First-principles data

| compound | symmetry | theory | formation energy per atom [eV per atom] |
|---|---|---|---|
| LuAuO₂ | P6₃/mmc | r2SCAN+D3(BJ) | -2.43 |